Calculated properties

compound & space group & functional & remark & result \\
\hline
graphite/MoS$_{2}$ monolayer & - & r2SCAN+rVV10 with HSE06 band edges & this method failed a lab check: a barrier's change between two contacts, against spectra & n-SBH 0.356 eV; p-SBH 1.72 eV \\
LaSn$_{3}$(110) covered by FePt(101) & - & r2SCAN+rVV10 & - & work of separation per unit area 2.30 J/m2; shortest nearest-neighbour distance across the interface 2.58 angstrom; Φ(FePt) − Φ(LaSn$_{3}$) 1.58 eV \\
Hf4GaC2 & P63/mmc & DFT-r2SCAN & - & ε$_{misfit}$ on 4H-SiC(0001) (best match with symmetry retained) 6.1 %; minimal coincident interface area (MCIA) with 4H-SiC(0001) at 2% tolerance 172 Å²; misfit strain for the best simple symmetry-preserving match to 4H-SiC(0001) 6.1 %; lattice mismatch strain on 4H-SiC(0001) (best simple match) 6.1 % \\
CaPtF$_{6}$(01$\bar{1}$2) covered by Cu$_{3}$VSe$_{4}$(110) & - & r2SCAN+rVV10 & - & work of separation per unit area 0.446 J/m2; shortest nearest-neighbour distance across the interface 1.96 angstrom; interface dipole potential -0.488 eV \\
Pnma Ni3B(010) on R-3m Ba3Nb2O8(0001) & - & r2SCAN+rVV10 & this method failed a lab check: work of separation & work of separation per unit area 1.22 J/m2 \\
BaPbF4 & P4/mmm & DFT-r2SCAN & - & bulk modulus K 69 GPa \\
film of Lu$_{2}$O$_{3}$(110) on Gd$_{2}$O$_{3}$(110) & - & r2SCAN+rVV10 with HSE06 band edges & 4f levels left out & VBO (Lu$_{2}$O$_{3}$ − Gd$_{2}$O$_{3}$) -0.0136 eV; CBO (Lu$_{2}$O$_{3}$ − Gd$_{2}$O$_{3}$) 0.311 eV \\
film of HfS$_{2}$(0001) on Ba$_{2}$Bi$_{2}$O$_{5}$(100) & - & r2SCAN+rVV10 with HSE06 band edges & - & VBO (HfS$_{2}$ − Ba$_{2}$Bi$_{2}$O$_{5}$) 0.760 eV; CBO (HfS$_{2}$ − Ba$_{2}$Bi$_{2}$O$_{5}$) -0.123 eV \\
Sr$_{3}$P$_{2}$O$_{8}$(0001) covered by Lu$_{2}$Si$_{2}$O$_{7}$(110) & - & r2SCAN+rVV10 & - & work of separation per unit area 0.980 J/m2; shortest nearest-neighbour distance across the interface 2.33 angstrom; interface dipole potential 3.96 eV \\
Ca$_{2}$Si(011) covered by GaSb(110) & - & r2SCAN+rVV10 & - & work of separation per unit area 1.19 J/m2; shortest nearest-neighbour distance across the interface 2.38 angstrom; interface dipole potential 1.64 eV \\
film of AlInP$_{2}$(100) [zincblende (110)] on tetragonal PbTiO$_{3}$(100) & - & r2SCAN+rVV10 with HSE06 band edges & - & VBO (AlInP$_{2}$ − PbTiO$_{3}$) 1.42 eV; CBO (AlInP$_{2}$ − PbTiO$_{3}$) 0.752 eV \\
CaNb$_{2}$O$_{6}$(110) contacted by Zr(10$\bar{1}$0) & - & r2SCAN+rVV10 with HSE06 band edges & this method failed a lab check: a barrier's change between two metals on one substrate & n-SBH 0.525 eV; p-SBH 4.76 eV \\
Al3Sc(111) on CaF2(111) (fluorite structure) & - & r2SCAN+rVV10 with HSE06 band edges & - & n-SBH 2.82 eV \\
R-3m As(0001) on F-43m AlP(110) & - & r2SCAN+rVV10 with HSE06 band edges & this method failed a lab check: a barrier's change between two metals on one substrate & n-SBH 0.701 eV; p-SBH 1.56 eV \\
film of BaI$_{2}$(100) on WS$_{2}$(0001) & - & r2SCAN+rVV10 with HSE06 band edges & - & VBO (BaI$_{2}$ − WS$_{2}$) -1.70 eV; CBO (BaI$_{2}$ − WS$_{2}$) 0.696 eV \\
P63mc AlN(10-10) on Fm-3m NaBr(100) & - & r2SCAN+rVV10 & - & work of separation per unit area 0.740 J/m2; shortest nearest-neighbour distance across the interface 2.35 angstrom; interface dipole potential 1.12 eV \\